Calculated properties

At the r²SCAN+SOC level, a substitutional Nb impurity at the Ta site (Nb(Ta)) (site 2 of 3) in lithium tantalum nitride (Li2Ta3N5) in C2/m, no. 12 (doped with 5.56% niobium) shows a DOS near E_F (about ±0.4 eV) of 0.133 states/eV per atom.